Computed values

Task: estimate the DD-r2SCAN result for O-site Te in β-gallium sesquioxide (in its lowest form at each charge) (remark: not checked against measurements).
Answer: E(+2/0) - E$_{VBM}$ 2.89 eV, pressure derivative of the (+2/0) level position above the valence-band maximum 16 meV/GPa and pressure coefficient of the energy separation from the (+2/0) level up to the CBM 29 meV/GPa

Task: estimate the r²SCAN result for an oxygen divacancy ($\mathrm{V_{O}}$–$\mathrm{V_{O}}$) in bixbyite yttrium sesquioxide (in its lowest form at each charge) (remark: a doubtful electronic state; not checked against measurements).
Answer: E(0/-1) - E$_{VBM}$ 4.39 eV, pressure derivative of the (0/-1) level position above the valence-band maximum 13 meV/GPa and pressure coefficient of the energy separation from the (0/-1) level up to the CBM 15 meV/GPa

Q: What does r2SCAN+rVV10 give for Zn on W's site in free-standing monolayer 2H-WS2 (remark: such values missed their lab check)?
A: The E(+1/0) - E$_{VBM}$ is 0.12 eV, the E$_{CBM}$ - E(+1/0) is 1.86 eV, the (+1/0) charge transition level relative to the vacuum level is -5.84 eV, the E(0/-1) - E$_{VBM}$ is 1.08 eV, the E$_{CBM}$ - E(0/-1) is 0.90 eV and the (0/-1) charge transition level relative to the vacuum level is -4.88 eV.

Q: What does HSE06 give for vanadium on Mo's site beside a vacancy of S in free-standing monolayer 2H-MoS$_2$ (remark: such values missed their lab check)?
A: The E(+1/0) - E$_{VBM}$ is -0.06 eV, the E$_{CBM}$ - E(+1/0) is 2.28 eV, the (+1/0) charge transition level relative to the vacuum level is -6.43 eV, the E(0/-1) - E$_{VBM}$ is 1.04 eV, the E$_{CBM}$ - E(0/-1) is 1.19 eV and the (0/-1) charge transition level relative to the vacuum level is -5.34 eV.

Q: What does DD-r2SCAN give for the vacancy-P pair ($\mathrm{V_{O}}$–$\mathrm{P_{Si}}$) in alpha-quartz silicon(IV) oxide (net spin 0 μB at charge +1 and 1 μB at charge 0, in a metastable form at charge 0)?
A: The E(+1/0) - E$_{VBM}$ is 7.30 eV and the E$_{CBM}$ - E(+1/0) is 3.28 eV.

Task: estimate the r2SCAN+rVV10 result for Se-doped puckered GeSe monolayer, Se on the Ge sublattice, free-standing (remark: such values missed their lab check).
Answer: E(+2/+1) - E$_{VBM}$ -0.57 eV, E$_{CBM}$ - E(+2/+1) 2.18 eV and (+2/+1) charge transition level relative to the vacuum level -5.56 eV

Task: estimate the r2SCAN+rVV10 result for the S adatom defect in free-standing monolayer WSe$_2$ (2H phase) (remark: the carrier is lower when delocalised; the same atoms are lower as another defect; such values missed their lab check).
Answer: E(0/-1) - E$_{VBM}$ 2.04 eV, E$_{CBM}$ - E(0/-1) -0.33 eV and (0/-1) charge transition level relative to the vacuum level -3.31 eV

Task: estimate the DD-RSH-CAM result for Cr on Al's site in alpha-AlF3 (R-3c) (remark: less sure for a partly filled d or f shell; the carriers may be the host's own; a charge may not be stable; the host's gap may be too wide; this method missed its lab check).
Answer: E(+3/+1) - E$_{VBM}$ 1.39 eV and E$_{CBM}$ - E(+3/+1) 14.13 eV